Calculated properties

crystal & system & functional & remark & E_ads for reactive adsorption from the gas phase (negative if exothermic) [eV] \\
\hline
GeH₄/GaN(101̄0), clean surface & coverage 1.01 per nm², reacted: split into GeH3 (on N) and H (on Ga), 1 Ge-H bond opened & RPBE-D3//r2SCAN+rVV10 & not checked against measurements; other products may be lower & -1.73 \\
MoOCl₄/Ge(100) adsorption system, bare p(2×2) substrate with buckled dimers & coverage 0.78 per nm², reacted: split into MoOCl3 (on Ge) and Cl (on Ge), 1 Mo-Cl bond opened & RPBE-D3//r2SCAN+rVV10 & the same calculation in r2SCAN+rVV10 missed its lab check; other products may be lower & -2.75 \\
SiBr₄ adsorbed on the clean m-HfO₂(1̄11) surface & coverage 0.76 per nm², reacted: split into SiBr3 (on Hf and O) and Br (on Hf), 1 Br-Si bond opened & r2SCAN+rVV10 & not checked against measurements; other products may be lower & -3.16 \\